DFT results

* H_1 on Rh(111): GGA-PBEsol (remark: the same calculation in r2SCAN+rVV10 missed its lab check on barriers) Ea for hopping along the fast-diffusion direction 0.121 eV
* single Ir adatom on Ir(111) with 25% of the surface-layer atoms replaced by Mn: RPBE (remark: not checked against measurements; the added element's arrangement is assumed) Ea for hopping along the fast-diffusion direction 0.494 eV
* Cu_1 on Mo(100): r²SCAN+rVV10 (remark: this method missed its lab check on barriers; the slab's magnetism may be an artefact) Ea for hopping along the fast-diffusion direction 0.767 eV, adatom migration barrier for hopping in the second most favourable direction 0.798 eV
* isolated Mo atom on bare Si(100) with tilted surface dimers in p(2×2) order: GGA-PBEsol (remark: the same calculation in r2SCAN+rVV10 missed its lab check on barriers; it lies within the top layers, so is no ordinary adatom; probably depends on the cell's size; assumes that the spin changes freely along the path) Ea for hopping along the fast-diffusion direction 2.307 eV
* a single Mo adatom on one layer of pseudomorphic Ta on W(110): GGA-PBEsol (remark: not checked against measurements; the added element's arrangement is assumed) Ea for hopping along the fast-diffusion direction 0.517 eV
* single adatom of Cu on the Ru(0001) substrate capped with one pseudomorphic Ag layer: RPBE (remark: not checked against measurements; the added element's arrangement is assumed) Ea for hopping along the fast-diffusion direction 0.030 eV
* N_1 on Ta(110): GGA-PBEsol (remark: the same calculation in r2SCAN+rVV10 missed its lab check on barriers) Ea for hopping along the fast-diffusion direction 1.519 eV
* Mo_1 on Cu(110): RPBE (remark: the same calculation in r2SCAN+rVV10 missed its lab check on barriers; the adatom is metastable, as it's lower once it enters or rearranges the surface; functionals disagree on its spin) Ea for hopping along the fast-diffusion direction 0.154 eV, adatom migration barrier for hopping in the second most favourable direction 1.227 eV, surface exchange barrier 0.160 eV
* single Ag atom adsorbed on clean TiN(100): RPBE (remark: the same calculation in r2SCAN+rVV10 missed its lab check on barriers; the program warned about an electronic state) Ea for hopping along the fast-diffusion direction 0.040 eV
* single Mo adatom on Co(0001) with Sn in a quarter of its top layer: r²SCAN+rVV10 (remark: not checked against measurements; the adatom is metastable, as it's lower once it enters or rearranges the surface; the added element's arrangement is assumed) Ea for hopping along the fast-diffusion direction 0.903 eV
* a single Mo adatom on bare θ-TaN(0001), ending in Ta: r²SCAN+rVV10 (remark: this method missed its lab check on barriers; the program warned about an electronic state; the slab's magnetism may be an artefact) Ea for hopping along the fast-diffusion direction 0.305 eV